DFT results

Al2O3 on 4H-SiC(0001), Al atom (bonded to 3 O at 1.81 to 1.90 Å, 1 C at 2.01 Å and 1 F at 2.15 Å; bonded to the added F; 1.0 Å into the amorphous Al2O3 from the interface at the C face (000-1) of 4H-SiC) at a C dangling bond (backed by three Si) with added F (charge 0; 0.4 Å into the 4H-SiC from the interface at the C face (000-1) of 4H-SiC) in a stack
functional: PBEsol ΔSCF on HSE06 geometries
remark: atoms' shifts narrowly missed their lab check; one small model of the interface; includes a wider rearrangement of the stack; the frozen core made Al's shifts 12% off in test molecules
ΔBE (Al 2p, same atom, with defect minus without): 0.28 eV
contribution of initial-state effects to the aluminum 2p XPS shift compared with the same atom without the defect: 0.26 eV
final-state relaxation contribution to the Al 2p BE shift vs. the same atom with no defect: 0.02 eV

non-crystalline Al2O3 layer over a non-crystalline InGaZnO4 underlayer, Al atom (bonded to 4 O at 1.76 to 1.83 Å; 2.7 Å from the defect's centre; 1.7 Å into the amorphous Al2O3 from the interface) at an O vacancy with added N (charge +4; spin moment 1 μB; 0.4 Å into the amorphous Al2O3 from the interface) in a stack
functional: HSE06 ΔSCF
remark: atoms' shifts narrowly missed their lab check; one small model of the interface; the mean of any spin-split line; includes a wider rearrangement of the stack; an unsure alignment; atoms move off their sites; the passivant doesn't stay bonded at the defect; the frozen core made Al's shifts 12% off in test molecules
Al 2p core-level shift with respect to the mean binding energy in the interior of a-Al2O3 without the defect: 1.87 eV

β-phase Ga2O3(-201) with an amorphous Al2O3 overlayer, Al atom (bonded to 4 O at 1.80 to 1.87 Å; 1.9 Å from the defect's centre; 2.6 Å into the amorphous Al2O3 from the interface) at an O vacancy (charge 0; 1.0 Å into the amorphous Al2O3 from the interface) in a stack
functional: HSE06 ΔSCF
remark: atoms' shifts narrowly missed their lab check; one small model of the interface; the glass has partly ordered; the frozen core made Al's shifts 12% off in test molecules
Al 2p core-level shift with respect to the mean binding energy in the interior of a-Al2O3 without the defect: -0.45 eV